At the RPBE//rev-vdW-DF2 level, the reaction SiH4* + Cl* → SiH3* + HCl* on Co/Si-terminated CoSi(100) shows an activation barrier from the separately adsorbed reactants of 0.68 eV.